{"formula": "Pt2Ga3Si", "sg": "Pn-3m", "xc": "r²SCAN", "mass density [g cm⁻³]": 10.26, "energy above the convex hull of competing phases [meV atom⁻¹]": 12, "cohesive energy per atom [eV atom⁻¹]": 4.68, "D(EF) [per eV per atom]": 0.36}
{"formula": "FeN (iron mononitride)", "sg": "Cmcm", "xc": "r²SCAN", "mass density [g cm⁻³]": 4.95, "cohesive energy per atom [eV atom⁻¹]": 4.77}
{"formula": "ZrO2 (zirconium(IV) oxide)", "sg": "P4/nmm", "xc": "r²SCAN", "mass density [g cm⁻³]": 6.51, "energy above the convex hull of competing phases [meV atom⁻¹]": 193, "cohesive energy per atom [eV atom⁻¹]": 7.34, "experiment": "ZrO2 (baddeleyite, P21/c): density = 5.69 g/cm³; ZrO2 (phase not stated): cohesive energy = 7.573 eV per atom (heats of formation)"}
{"formula": "Pd2InF7", "sg": "P-1", "xc": "r²SCAN", "mass density [g cm⁻³]": 5.88, "energy above the convex hull of competing phases [meV atom⁻¹]": 55, "cohesive energy per atom [eV atom⁻¹]": 3.59}